We ran MP2 (PySCF, basis: jun-cc-pV(Q+d)Z) on the formation of H3Si–Al(CH3)–SiH3 from Al(CH3) and H3Si–SiH3 by insertion and found that its ΔE of reaction is -115.87 kJ/mol.

When the formation of H3Si–SiH2–SiH3 from SiH2 and H3Si–SiH3 by insertion is calculated with MP2 (PySCF, basis: jun-cc-pV(Q+d)Z), the ΔE of reaction is -241.48 kJ/mol.

When the formation of H3Si–Al(SiH3)–GeH3 from Al(SiH3) and H3Si–GeH3 by insertion is calculated with CCSD(T) (Psi4, basis: cc-pV(T+d)Z), the ΔE of reaction is -129.14 kJ/mol.

We ran MP2 (Psi4, basis: jun-cc-pV(Q+d)Z) on the formation of H3CH2Si–SiH(OH)–SH from SiH(OH) and H3CH2Si–SH by insertion and found that its ΔE of reaction is -191.34 kJ/mol.

We ran ωB97M-V (PySCF, def2-TZVPD, basis: jun-cc-pV(T+d)Z) on the insertion of GaH into H3Si-OCH3 and found that its ΔE of reaction is -43.69 kJ/mol.

We ran MP2 (PySCF, basis: jun-cc-pV(Q+d)Z) on the formation of H3Si–AlCl–SiH2OH from AlCl and H3Si–SiH2OH by insertion and found that its ΔE of reaction is -65.65 kJ/mol.

When the formation of H3Ge–SiHCl–OH from SiHCl and H3Ge–OH by insertion is calculated with MP2 (PySCF, basis: jun-cc-pV(Q+d)Z), the ΔE of reaction is -297.83 kJ/mol.

We ran MP2 (PySCF, basis: jun-cc-pV(Q+d)Z) on the formation of H3Si–GeH2–SiH2Cl from GeH2 and H3Si–SiH2Cl by insertion and found that its ΔE of reaction is -197.46 kJ/mol.

When the formation of H3Si–Si(NH2)(SiH3)–OH from Si(NH2)(SiH3) and H3Si–OH by insertion is calculated with CCSD(T) (Psi4, basis: cc-pV(T+d)Z), the ΔE of reaction is -156.86 kJ/mol.

We ran MP2 (Psi4, basis: jun-cc-pV(Q+d)Z) on the formation of H3Si–SiHF–PH2 from SiHF and H3Si–PH2 by insertion and found that its ΔE of reaction is -200.09 kJ/mol.

We ran MP2 (PySCF) on the formation of H3Si–SiH(NH2)–PH2 from SiH(NH2) and H3Si–PH2 by insertion and found that its ΔE of reaction is -158.19 kJ/mol.

We ran CCSD(T) (Psi4, basis: cc-pV(T+d)Z) on the insertion of Al(CH3) into H3Si-SH and found that its ΔE of reaction is -174.05 kJ/mol.

When the insertion of Al(CH3) into H3Si-OH is calculated with CCSD(T) (PySCF, basis: cc-pV(T+d)Z), the ΔE of reaction is -162.79 kJ/mol.

When the formation of H3Ge–SiHBr–OH from SiHBr and H3Ge–OH by insertion is calculated with MP2 (PySCF), the ΔE of reaction is -286.55 kJ/mol.